Calculated properties

We ran DFT-r2SCAN on the (100) surface of V5Ge [Cmmm] (6.2 Å film) and found that its density of states within about 0.2 eV of the Fermi level is 1.177 states/eV per atom.

We ran mBEEF on the (100) surface of BaPtNiAl5 [Imm2] (4.1 Å film) and found that its density of states within about 0.2 eV of the Fermi level is 0.499 states/eV per atom.

When a FeCo$_4$Ni(11$\bar{2}$0) slab [No. 156] (thickness t = 7.4 Å) is calculated with DFT-PBEsol (remark: doubtful: two programs disagree under PBEsol), the density of states within about 0.2 eV of the Fermi level is 1.121 states/eV per atom.

When Sc$_3$Zr [No. 187] is calculated with DFT-PBEsol, the density of states within about 0.2 eV of the Fermi level is 1.845 states/eV per atom and the mean Fermi velocity is 2.079 10⁵ m/s.

When a La$_3$Pd$_2$CuAl$_3$(10$\bar{1}$0) slab [No. 189] (thickness t = 12.5 Å) is calculated with DFT-PBEsol, the density of states within about 0.2 eV of the Fermi level is 0.726 states/eV per atom.

We ran BLYP on a MgAu$_2$AgAl$_2$(10$\bar{1}$0) slab [No. 164] (thickness t = 15.5 Å) and found that its density of states within about 0.2 eV of the Fermi level is 0.344 states/eV per atom.

When SrPt$_2$ZnGe [No. 119] is calculated with DFT-r2SCAN, the density of states within about 0.2 eV of the Fermi level is 0.497 states/eV per atom.

We ran PBEsol+U on TbTlSe$_2$ [No. 166] and found that its density of states within about 0.2 eV of the Fermi level is 1.159 states/eV per atom, its mean Fermi velocity is 0.801 10⁵ m/s, its spin polarisation near the Fermi level is -95.82 % and its largest spin moment on one atom is 5.796 μB.

When a thin (101)-oriented layer of Sr$_2$Ag$_2$In (approximately 9 Å thick, indexed in the ordered unit cell, with Ca on the outermost Sr sites) is calculated with DFT-PBEsol, the density of states within about 0.2 eV of the Fermi level is 0.654 states/eV per atom.

When a free-standing 2D crystal of NbWS$_2$Te$_2$ [No. 8] (1-layer-thick film) is calculated with HSEsol, the density of states within about 0.2 eV of the Fermi level is 0.471 states/eV per atom.

When a Ta$_8$Ir(110) slab [No. 139] (thickness t = 6.8 Å) is calculated with DFT-r2SCAN, the density of states within about 0.2 eV of the Fermi level is 0.921 states/eV per atom.

We ran OFR2 on a thin (100)-oriented layer of MgHf$_2$Ni$_2$ (approximately 7 Å thick, indexed in the ordered unit cell, with Sc on the outermost Hf sites) and found that its density of states within about 0.2 eV of the Fermi level is 0.772 states/eV per atom.

When a Sr$_2$NiCu(10$\bar{1}$0) slab [No. 194] (thickness t = 3.6 Å) is calculated with DFT-HSE06, the density of states within about 0.2 eV of the Fermi level is 0.513 states/eV per atom.

We ran r2SCAN+SOC on Y$_4$AgAl$_3$ [No. 123] and found that its density of states within about 0.2 eV of the Fermi level is 0.553 states/eV per atom.

We ran r2SCAN+D3(BJ)-ATM+SOC on Sc$_4$TiSb$_5$ [No. 139] and found that its density of states within about 0.2 eV of the Fermi level is 0.380 states/eV per atom.

When a TiIrZn$_2$(010) slab [No. 11] (thickness t = 8.5 Å) is calculated with DFT-r2SCAN, the density of states within about 0.2 eV of the Fermi level is 0.585 states/eV per atom.

When VGeSb [No. 129] is calculated with DFT-r2SCAN, the density of states within about 0.2 eV of the Fermi level is 0.269 states/eV per atom.

When Ta$_3$W$_3$Mo$_2$ [No. 71] is calculated with vdW-DF3-opt2, the density of states within about 0.2 eV of the Fermi level is 0.470 states/eV per atom.

We ran vdW-DF3-opt1 on a Ti$_3$MoRh$_2$(110) slab [No. 123] (thickness t = 4.4 Å) (remark: doubtful) and found that its density of states within about 0.2 eV of the Fermi level is 1.195 states/eV per atom.

We ran HSE12 on HfAu5Zn4 [P4/mmm] and found that its density of states within about 0.2 eV of the Fermi level is 0.281 states/eV per atom.

We ran N12 on the (11-20) surface of PdNi5 [P-6m2] (7.6 Å film) and found that its density of states within about 0.2 eV of the Fermi level is 1.659 states/eV per atom, its spin polarisation near the Fermi level is -77.36 % and its largest spin moment on one atom is 0.751 μB.

When an In$_2$CuAu$_3$Sn$_3$(11$\bar{2}$0) slab [No. 156] (thickness t = 4.6 Å) is calculated with DFT-HSE06 (remark: doubtful), the density of states within about 0.2 eV of the Fermi level is 0.367 states/eV per atom.

We ran MS-PBEl on HfIr$_2$In [No. 139] and found that its density of states within about 0.2 eV of the Fermi level is 0.219 states/eV per atom and its mean Fermi velocity is 8.902 10⁵ m/s.

We ran MGGAC on the (10-10) surface of LaPdCd [P-62m] (6.6 Å film) and found that its density of states within about 0.2 eV of the Fermi level is 0.852 states/eV per atom.

When the (11-20) surface of Hf3N [P6322] (11.0 Å film) is calculated with optPBE-vdW, the density of states within about 0.2 eV of the Fermi level is 0.957 states/eV per atom.

When a SrAu$_5$Zn(100) slab [No. 119] (thickness t = 3.6 Å) is calculated with DFT-PBEsol, the density of states within about 0.2 eV of the Fermi level is 0.358 states/eV per atom.

When the (100) surface of Sc2AlSi2 [P4/mbm] (13.1 Å film) is calculated with TM, the density of states within about 0.2 eV of the Fermi level is 0.456 states/eV per atom.

When a thin (0001)-oriented layer of Ti$_4$Al$_3$ (approximately 11 Å thick) is calculated with DFT-PBEsol, the density of states within about 0.2 eV of the Fermi level is 1.017 states/eV per atom.

We ran DFT-HSE06 on an ordered W$_{0.5}$Mo$_{0.5}$Ge$_2$(010) slab [No. 65] (thickness t = 12.3 Å) and found that its density of states within about 0.2 eV of the Fermi level is 0.350 states/eV per atom.

When a Sr$_2$CuSi(11$\bar{2}$0) slab [No. 160] (thickness t = 10.4 Å) is calculated with DFT-PBEsol, the density of states within about 0.2 eV of the Fermi level is 0.752 states/eV per atom.

As measured, VPt3 (phase not stated) has an ordered moment of 1 μB (for V, 1.7 K, atomically ordered). When D022 VPt3 [I4/mmm] is calculated with DFT (LDA), the density of states within about 0.2 eV of the Fermi level is 1.043 states/eV per atom, the mean Fermi velocity is 2.859 10⁵ m/s and the largest spin moment on one atom is 0.092 μB.

When a V$_8$W(100) slab [No. 139] (thickness t = 8.9 Å) is calculated with DFT-r2SCAN, the density of states within about 0.2 eV of the Fermi level is 1.103 states/eV per atom.